r²SCAN+rVV10 run on AlMe2Cl adsorbed on bare Si(100), with buckled dimers (p(2×2)), undissociated, 0.85 molecules/nm² (remark: partly dissociated, with a bond stretched by over 18%; at best metastable, as a reacted form is lower in r2SCAN+rVV10) finished: deformation energy of the surface = 0.30 eV, deformation energy of the adsorbate = 1.30 eV, interaction energy of the deformed adsorbate and surface = -3.58 eV, nonlocal dispersion term of the adsorption energy = -0.27 eV
r²SCAN+rVV10 run on BCl3 adsorbed on TiN(111), with a full layer of NH in the places of the next N, coverage 1.08 per nm², intact (remark: an idealized termination) finished: deformation energy of the surface = 1.57 eV, deformation energy of the adsorbate = 2.52 eV, interaction energy of the deformed adsorbate and surface = -5.11 eV, nonlocal dispersion term of the adsorption energy = -0.41 eV, zero-point energy change on adsorption = 0.02 eV, highest harmonic wavenumber of the adsorbate = 852 cm-1
r²SCAN+rVV10 run on adsorbed SnCl2 on hydroxylated alpha-Al2O3(0001), 15.3 bridging OH/nm², undissociated, 0.73 molecules/nm² finished: deformation energy of the surface = 1.25 eV, deformation energy of the adsorbate = 0.61 eV, interaction energy of the deformed adsorbate and surface = -3.84 eV, nonlocal dispersion term of the adsorption energy = -0.39 eV, zero-point energy change on adsorption = 0.02 eV, highest harmonic wavenumber of the adsorbate = 228 cm-1
r²SCAN+rVV10 run on HexSH adsorbed on dried amorphous SiO2, with strained, exposed Si and 1.4 free OH per nm², undissociated, 0.69 molecules/nm² (remark: one small patch, and a learned potential made the glass; the surface is metastable, as it has a lower form) finished: deformation energy of the surface = 0.82 eV, deformation energy of the adsorbate = 0.13 eV, interaction energy of the deformed adsorbate and surface = -2.21 eV, nonlocal dispersion term of the adsorption energy = -0.53 eV
r²SCAN+rVV10 run on SiH2(NEt2)2 adsorbed on chlorinated monoclinic HfO2(-111), with 2.3 terminal Cl and 6.9 bridging Cl per nm², undissociated, 0.57 molecules/nm² finished: deformation energy of the surface = 0.01 eV, deformation energy of the adsorbate = 0.01 eV, interaction energy of the deformed adsorbate and surface = -0.70 eV, nonlocal dispersion term of the adsorption energy = -0.52 eV